Computed values

When MoWSe2Te2 in P-6m2 is calculated with SOGGA (remark: doubtful), the hole mass (harmonic mean over directions) is 0.942 m_e. When Au2InAg2Sb in #115 is calculated with PET-OMAD-S (machine-learned potential), the elastic constant C44 is 10.48 GPa, the Poisson's ratio (Hill average) is 0.458, the longitudinal speed of sound in a polycrystal is 2.982 km/s, the transverse speed of sound in a polycrystal is 0.835 km/s and the elastic Debye temperature is 101.5 K. We ran r2SCAN+SOC on GaAlB2P4 in #6 (remark: doubtful) and found that its mean electron effective mass is 0.33 m_e. When Ta5ZrC3 in P3m1 is calculated with DFT-HSE06 (remark: doubtful: it includes the strain energy of another functional's geometry), the formation energy is -0.75 eV/atom. Measurements on WRh (phase not stated) find a band gap of 0 eV (a metal, no gap). When WRh in Pmma is calculated with PBEsol+SOC, the calculated band gap is 0.00 eV. When HfAuAgZn in Imm2 is calculated with DFT-r2SCAN, the volume is 17.3 Å³/atom. We ran DFT-PBEsol on Al2Ga2PAs2Sb in #1 and found that its bulk modulus is 68 GPa. When HfTa2N in #129 (at 6 GPa) is calculated with DFT-HSE06, the volume is 14.8 Å³/atom.